Simulation summary

At the r2SCAN level, an O atom (bonded to 1 In and 3 Ga; to 1 In and 2 Ga without the defect; 2.83 Å from the defect) at an O vacancy holding one H (charge +1; as H on metal; the missing O was bonded to 1 In and 2 Ga; nearest metals Ga at 1.8 Å, Ga at 2.0 Å, In at 2.5 Å, In at 3.2 Å and Zn at 3.2 Å) in amorphous InGaZnO<sub>4</sub> cooled from the melt at 270 K/ps (remark: not checked against measurements; a learned potential made the glass; includes a lasting rearrangement of the glass; without the cell's charged background, about 0.2 eV higher per unit of positive charge; with the core hole its sign may differ) shows an initial-state oxygen 1s core-electron binding energy minus its mean value in the film without defects of 0.31 eV and an initial-state O 1s core-level binding energy shift relative to the same atom in the defect-free structure of 0.11 eV.